## titanium aluminum nitride TiAlN2 (I41/amd, no. 141), B at a vacancy trap on the Al sublattice
r²SCAN+rVV10 on rescaled r²SCAN geometries results
remark: not checked against measurements; the lone vacancy reconstructs, with one Ti atom moved from its own site to a site of Al
log10 of the vacancy-to-host-atom ratio at which half of the boron is trapped at 100 °C: -57.1
log10 of the vacancy-to-host-atom ratio at which half of the boron is trapped at 400 °C: -31.7
log10 of the vacancy-to-host-atom ratio at which half of the boron is trapped at 800 °C: -19.9